First-principles data

formula  space group  system  method  remark  surface energy γ [J/m2]
BeZnGe2N4  Pc  (110) slab  DFT (r2SCAN)  may be polar  2.00
AlZnBS4  I-4  (103) slab  r2SCAN+rVV10  -  0.69
Ni5B3  I4/mcm  (001) slab, no spin  DFT (r2SCAN)  -  2.28
Ga2Ag2Te3Se  C2  (11-1) slab  r2SCAN+rVV10  -  0.41